DFT results

Task: estimate the B1WC result for HfTi3Se8 (P1) (remark: doubtful: it includes the strain energy of another functional's geometry).
Answer: HfSe2–TiSe2 mixing energy (P21/c endmembers as reference) 10.54 meV per atom